Formula  Symmetry  System  Functional  Remark  Formation energy [eV]
trigonal SnCdPbS$_{3}$  P3m1  neutral S antisite on the Pb site, 24-atom cell, from the pure elements  r²SCAN  -  1.61
trigonal SnTiSSe$_{3}$  P3m1  neutral Se antisite on the S site (next to 3 Ti), 36-atom cell, from the pure elements  rVV10  -  0.45
tetragonal In$_{5}$NiMg  P4/mmm  neutral Ni vacancy, 28-atom cell, from the pure elements  HSE  doubtful: it includes the strain energy of another functional's geometry  0.54
tetragonal In$_{2}$AuPd$_{5}$  I4/mmm  neutral In antisite on the Pd site (next to 4 In and 8 Pd), 32-atom cell, from the pure elements  HSE  doubtful: it includes the strain energy of another functional's geometry  -0.90
AuO  C2/c  neutral O vacancy, 32-atom cell, O-rich  MACE-MPA-0 (machine-learned potential)  -  1.49
rhombohedral ZnHgCd$_{4}$Te$_{6}$  R3  neutral interstitial Te, 24-atom cell, from the pure elements  PBEsol+D3  doubtful: it includes the strain energy of another functional's geometry  0.99
monoclinic GeSi$_{7}$  P2/c  neutral interstitial Ge, 32-atom cell, Si-rich  GGA-PBEsol  -  3.06
triclinic Mg$_{2}$Sr$_{2}$Sb$_{3}$  P$\bar{1}$  neutral Sb vacancy (3-fold site), 28-atom cell, from the pure elements  GGA-PBEsol  -  2.71
rhombohedral La$_{8}$As$_{3}$P$_{3}$N  R$\bar{3}$m  neutral La vacancy (6-fold site), 30-atom cell, from the pure elements  BLYP  doubtful: it includes the strain energy of another functional's geometry  4.68
monoclinic AlZnCa$_{6}$  C2/m  neutral interstitial Zn, 32-atom cell, from the pure elements  HSE  doubtful: it includes the strain energy of another functional's geometry  0.33
CaYPd6  P-6m2  neutral Y interstitial, 24-atom cell, from the pure elements  r²SCAN  doubtful: the cell, or its vacuum, may be too small for this result  1.78
TaW7  P-4m2  neutral W vacancy (site 1 of 3), 32-atom cell, W-rich  r²SCAN  -  4.32
SrRh2P2  P3221  neutral Rh interstitial, 30-atom cell, from the pure elements  vdW-DF3-opt2  doubtful: it includes the strain energy of another functional's geometry  1.16
tetragonal Bi$_{2}$Sr$_{4}$Sb  I$\bar{4}$2d  neutral Bi vacancy, 28-atom cell, from the pure elements  r2SCAN+SOC  doubtful: it includes the strain energy of another functional's geometry  1.17
monoclinic Si$_{7}$Ge$_{4}$Sn$_{3}$  Cm  neutral Sn vacancy (next to 3 Si and 1 Sn), 42-atom cell, from the pure elements  PET-OMAD-S (machine-learned potential)  -  2.05
orthorhombic TiHfSi$_{2}$O$_{8}$  Immm  neutral Si antisite on the Ti site, 48-atom cell, from the pure elements  r²SCAN  -  2.12
monoclinic Al$_{3}$Ga$_{4}$ScN$_{8}$  Cm  neutral Al vacancy (site 1 of 3), 32-atom cell, from the pure elements  PET-OMat-S (machine-learned potential)  doubtful: the cell, or its vacuum, may be too small for this result  8.04
rhombohedral IrLiNa$_{2}$Cl$_{6}$  R3  neutral interstitial Na, 40-atom cell, from the pure elements  r2SCAN+D3(BJ)-ATM  -  -1.03
trigonal Sn$_{3}$Ge$_{4}$C  P3m1  neutral C vacancy, 32-atom cell, from the pure elements  SevenNet-0 (machine-learned potential)  doubtful: it relaxed to a cell whose proportions differ from the given one's by over 8%  -2.54
monoclinic HgCd$_{2}$Mg$_{3}$Te$_{6}$  Cm  neutral Cd vacancy (site 1 of 2), 36-atom cell, from the pure elements  MACE-MPA-0 (machine-learned potential)  -  1.54
VZrTe$_{4}$  -  neutral Zr vacancy in a sheet, 36-atom cell, from the pure elements  GAM  doubtful: it includes the strain energy of another functional's geometry  2.78
trigonal ZrHf$_{5}$C$_{3}$N$_{3}$  P3m1  neutral H interstitial, 36-atom cell, from the pure elements  MACE-MPA-0 (machine-learned potential)  -  0.96
rhombohedral Pb4SSeTe2  R-3m, rhombohedral  neutral V_Pb (next to 3 Se and 3 Te), vs. pure elements, 32 atoms/cell  GGA-PBEsol  -  2.13
In3GaAl3P7  Cm  neutral P vacancy (site 7 of 7), 42-atom cell, from the pure elements  GGA-PBEsol  doubtful: it relaxed to a cell whose proportions differ from the given one's by over 8%  2.07
hexagonal Zn$_{3}$CuNb$_{2}$  P6$_{3}$/mmc  neutral Cu vacancy, 36-atom cell, from the pure elements  HSE  doubtful: it includes the strain energy of another functional's geometry  1.65
Ga4Al4NP7  Cm  neutral O interstitial, 32-atom cell, from the pure elements  r²SCAN  -  -2.20
trigonal LuLa$_{5}$O$_{9}$  P3m1  neutral O vacancy (site 7 of 9), 45-atom cell, from the pure elements  SevenNet-l3i5 (machine-learned potential)  -  5.58
AgCuSnTe3  P21/m  neutral Cu vacancy, 24-atom cell, from the pure elements  PET-OMat-S (machine-learned potential)  -  0.28
AlSnS2  R-3m  neutral Al-on-Sn antisite, 28-atom cell, from the pure elements  MACE-MPA-0 (machine-learned potential)  -  0.22
tetragonal Zn$_{2}$Ca$_{3}$Sr  P4mm  neutral Ca vacancy (13-fold site), 24-atom cell, from the pure elements  SG4  -  1.59
orthorhombic Fr$_{2}$AsP$_{2}$  Fmmm  neutral P antisite on the As site, 30-atom cell, from the pure elements  r2SCAN+rVV10  doubtful: it includes the strain energy of another functional's geometry  -0.09
Cu2MnGaSe4  I-42m  neutral Ga-on-Cu antisite, 32-atom cell, from the pure elements  r2SCAN+rVV10  doubtful: it includes the strain energy of another functional's geometry  -1.22